DFT results

AlGaIn2Sb2P2 in P1, No. 1
functional: PBEsol+D3(BJ)
remark: doubtful: it includes the strain energy of another functional's geometry
In2GaAlP4–In2GaAlSb4 mixing energy (I-4 endmembers as reference): 21.62 meV atom⁻¹